Simulation summary

Crystal & Space group & System & Functional & Result \\
\hline
CuAg$_{5}$ & Amm2, orthorhombic & - & GGA-PBEsol & density of states within about 0.4 eV of the Fermi level 0.288 states/eV per atom \\
Cu$_{4}$RhTa & F-43m, cubic & Pd incorporated on the Cu sublattice (PdCu), doped with 25% palladium & r2SCAN meta-GGA & density of states within about 0.4 eV of the Fermi level 0.530 states/eV per atom \\
WB$_{4}$ & P6$_{3}$/mmc, hexagonal & neutral W monovacancy (VW), 40-atom supercell & r2SCAN meta-GGA & density of states within about 0.4 eV of the Fermi level 0.204 states/eV per atom \\
Ir$_{3}$Sc$_{4}$ & R-3m, rhombohedral & La incorporated on the Sc sublattice (LaSc) (7-fold site), site fraction 1/16 & r2SCAN+SOC & density of states within about 0.4 eV of the Fermi level 0.464 states/eV per atom \\
NiCu$_{2}$V & I-4m2, tetragonal & - & TM & density of states within about 0.4 eV of the Fermi level 0.889 states/eV per atom; spin polarisation near the Fermi level 27.07 %; largest spin moment on one atom 0.896 μB \\
Ga$_{5}$InN$_{5}$Sb & P3m1, trigonal & - & GGA-PBEsol & density of states within about 0.4 eV of the Fermi level 0.105 states/eV per atom \\
FePdCo$_{3}$ & Cmcm, orthorhombic & - & GGA-PBEsol & density of states within about 0.4 eV of the Fermi level 1.009 states/eV per atom; spin polarisation near the Fermi level -50.09 %; largest spin moment on one atom 2.767 μB \\
RuB & P-6m2 & Ni substituting for Ru, 1 in 18 & HSEsol & density of states within about 0.4 eV of the Fermi level 0.227 states/eV per atom \\
NiAl3 & Pnma & Ag substituting for Ni, 1 in 8 & HSE06 hybrid DFT & density of states within about 0.4 eV of the Fermi level 0.230 states/eV per atom \\
W$_{3}$NbS$_{6}$Te$_{2}$ & Cm, monoclinic & neutral S monovacancy (VS) (site 4 of 6), 24-atom supercell & DFT-LDA & density of states within about 0.4 eV of the Fermi level 0.384 states/eV per atom \\
A15 IrCr$_{3}$ & - & - & HSE06 hybrid DFT & density of states within about 0.4 eV of the Fermi level 0.856 states/eV per atom \\
AlNi$_{4}$V & C2/m, monoclinic & - & r2SCAN meta-GGA & density of states within about 0.4 eV of the Fermi level 0.799 states/eV per atom; shear modulus (Hill average) 80.52 GPa; Young's modulus (Hill average) 214.2 GPa; Poisson's ratio (Hill average) 0.330; longitudinal speed of sound in a polycrystal 6.408 km/s; transverse speed of sound in a polycrystal 3.229 km/s \\